Crystal & Symmetry & System & Method & Result \\
\hline
Sr2FeCrAsO3 & P4/nmm & neutral Fe vacancy, Fe-rich & DFT (r2SCAN) & formation energy before relaxation 0.70 eV \\
boron subphosphide & R$\bar{3}$m & neutral P monovacancy (V$_\text{P}$), P-rich & DFT (r2SCAN) & formation energy before relaxation 6.69 eV; ΔM$_{net}$ 1 μB \\
Hf$_2$Te$_3$ & R$\bar{3}$ & neutral Hf monovacancy (V$_\text{Hf}$), site 3a at 0 0 0, Hf-rich & r2SCAN+rVV10 & formation energy before relaxation 0.30 eV \\
Ru$_3$Sn$_7$ & Im$\bar{3}$m & neutral Ru monovacancy (V$_\text{Ru}$), Ru-rich & DFT (r2SCAN) & formation energy before relaxation 1.41 eV; ΔM$_{net}$ 0.0 μB \\
CuPdP2O7 & C2/c & neutral P vacancy, P-rich & DFT (r2SCAN) & formation energy before relaxation 14.17 eV; ΔM$_{net}$ -1 μB \\
CuGaTeSe & Cc & neutral Cu monovacancy (V$_\text{Cu}$), Cu-rich & r2SCAN+rVV10 & formation energy before relaxation 0.33 eV \\
epsilon-iron monosilicide & - & neutral Fe monovacancy (V$_\text{Fe}$), Fe-rich & DFT (r2SCAN) & formation energy before relaxation 1.56 eV; ΔM$_{net}$ 2.2 μB \\
Ni3Sn-type MoRh$_3$ & - & neutral Mo monovacancy (V$_\text{Mo}$), Mo-rich & DFT (r2SCAN) & formation energy before relaxation 2.44 eV; ΔM$_{net}$ 0.0 μB \\